[RPA@r2SCAN] rhombohedral PtRh (R-3m): ΔE relative to P4/mmm = 3.39 meV atom⁻¹
[r²SCAN] rhombohedral Sr2SSe (R3m): ΔE relative to P4/mmm = 85.88 meV atom⁻¹